Simulation summary

transition-state theory on rev-vdW-DF2//r²SCAN+rVV10 (no better than guessing on published processes) predicts that the initial uptake of bis(ethylcyclopentadienyl)ruthenium after the inhibitor pivalic acid (100 Pa; a layer with a one-molecule gap in each cell wherever it stays) on bare Cu(111) versus methylated amorphous SiO₂ (SiOCH model) with 2.8 Si-CH₃ per nm² and 1.4 OH per nm² (precursor partial pressure 10 Pa) (remark: this method missed its lab check on sticking probabilities; first steps on ideal surfaces, not a film's selectivity; one patch of a glass that a learned potential made; the slab may have a lower form; this approach missed its lab check on selectivity; uptake on Cu(111) is rough; uptake on SiOCH may be too high) has a log10 of the relative uptake rate on Cu(111) versus SiOCH at 250 °C of 6.6 and a log10 of the relative uptake rate on Cu(111) versus SiOCH at 350 °C of 4.9.